Computed values

MoTiSe₃Te (P3m1), S(Se) defect (site 2 of 3), substituted fraction x = 1/12 / DFT (LDA) / density of states within about 0.4 eV of the Fermi level 0.381 states/eV per atom
Hf₂Ge (I4/mcm), Sb(Ge) defect, substituted fraction x = 1/8 / DFT-HSE06 / density of states within about 0.4 eV of the Fermi level 0.281 states/eV per atom
Hf₅Si₄ (P6₃/mcm), As(Si) defect (8-fold site), 12.5% As doping / DFT-HSE06 / density of states within about 0.4 eV of the Fermi level 0.304 states/eV per atom
Co₃Ru₆Mo (P3m1), Ir(Co) defect (next to 9 Co and 3 Mo), 16.7% Ir doping / DFT-r2SCAN / density of states within about 0.4 eV of the Fermi level 0.894 states/eV per atom / spin polarisation near the Fermi level -16.22 % / net spin moment of the cell 9.343 μB / largest spin moment on one atom 1.941 μB
Pd7Cu (Fm-3m) / LAK (remark: doubtful) / density of states within about 0.4 eV of the Fermi level 1.294 states/eV per atom
L10 PtNi (P4/mmm), Ag(Ni) defect, 25% Ag doping / r2SCAN+SOC / density of states within about 0.4 eV of the Fermi level 1.038 states/eV per atom / net spin moment of the cell 3.679 μB / largest spin moment on one atom 0.940 μB / largest orbital moment on one atom, in size 0.063 μB
Rh₆VZr (P4/mmm) / BEEF-vdW / density of states within about 0.4 eV of the Fermi level 0.806 states/eV per atom
NbCrS5 (P21/m) / HISS / density of states within about 0.4 eV of the Fermi level 0.121 states/eV per atom / spin polarisation near the Fermi level 69.91 % / largest spin moment on one atom 2.927 μB